| Crystal | Symmetry | Theory | Density of states N(E) averaged over approximately E<sub>F</sub> ± 0.2 eV [states/eV per atom] |
|---|---|---|---|
| MgLaNi<sub>2</sub>Sn<sub>2</sub> | P-3m1 | vdW-DF-cx | 0.641 |